DFT results

* Mg₃Hf₄Zr₂N₃ [P1̄]: r²SCAN (remark: doubtful) excess enthalpy over a mechanical mixture of C2/m MgZr₂N and C2/m MgHf₂N -1.652 meV/atom